Simulation summary

When the reaction TiI4(g) + 5 SiH4(g) → TiSi2(s) + 3 SiH3I(g) + 11/2 H2(g) + 1/2 I2(g) is calculated with optB88-vdW//rev-vdW-DF2 (remark: this method missed its lab check, putting depositions too far uphill), the electronic reaction energy is 1.02 eV, the reaction free energy with each gas at 1 bar (200 °C) is -0.68 eV, the reaction free energy with each gas at 1 bar (300 °C) is -0.99 eV and the reaction free energy with each gas at 1 bar (400 °C) is -1.33 eV. When the reaction Ir(MeCp)(chd)(g) + 41/3 O2(g) → Ir(s) + 12 CO2(g) + 25/6 H2(g) + 10/3 H2O(g) (chd: 1,3-cyclohexadiene) is calculated with optB88-vdW//rev-vdW-DF2 (remark: this method missed its lab check, putting depositions too far uphill), the electronic reaction energy is -56.31 eV, the reaction free energy with each gas at 1 bar (200 °C) is -59.36 eV, the reaction free energy with each gas at 1 bar (300 °C) is -59.91 eV and the reaction free energy with each gas at 1 bar (400 °C) is -60.49 eV.